DFT results

## TaLaBa2O6 (space group R-3), Sc replacing Ta, 1 in 4
PBEsol results
substitution energy E_sub: 4.26 eV

## Ga3Cu4ScO8 (space group P2/m), Al replacing Ga (site 3 of 3), 1 in 6
PBEsol results
substitution energy E_sub: -2.73 eV

## Mo2WS3Se3 (space group P3m1), Ta replacing Mo (next to 3 S and 3 Se), 1 in 8
r2SCAN+D3(BJ) results
substitution energy E_sub: -0.59 eV

## cinnabar-type HgSe (space group P3_221), Ni replacing Hg, 1 in 12
r2SCAN results
remark: doubtful: it includes the strain energy of another functional's geometry
substitution energy E_sub: 1.06 eV

## Co4IrTa (space group F-43m), Rh replacing Co, 1 in 16
PBEsol results
substitution energy E_sub: 0.45 eV

## Ga3Zn4Ca2Si (space group P-4m2), Ag replacing Zn (site 3 of 3), 1 in 12
PBEsol results
substitution energy E_sub: 0.13 eV

## Al6Ag6Ca (space group C2/m), In replacing Ag (site 3 of 3), 1 in 12
r2SCAN+D3(BJ)-ATM results
remark: doubtful: it includes the strain energy of another functional's geometry
substitution energy E_sub: 0.69 eV

## MoVAs4 (space group Cm), Sn replacing As (next to 3 As, 2 Mo and 1 V), 1 in 24
LDA results
remark: doubtful: it includes the strain energy of another functional's geometry
substitution energy E_sub: 0.77 eV

## Cu6ScSi2 (space group P4/mmm), Lu replacing Sc, 1 in 4
SOGGA results
remark: doubtful: it includes the strain energy of another functional's geometry
substitution energy E_sub: -0.14 eV

## NbS (space group P3m1), Na substituting for Nb, 1 in 18
r2SCAN results
substitution energy E_sub: -0.26 eV

## V2WNb3C6 (space group Pm), Mo replacing Nb (site 3 of 3), 1 in 6
r2SCAN results
substitution energy E_sub: 1.47 eV

## NbSi4C5 (space group P3m1), Ta substituting for Nb, 1 in 7
MACE-MPA-0 (machine-learned potential) results
substitution energy E_sub: 0.12 eV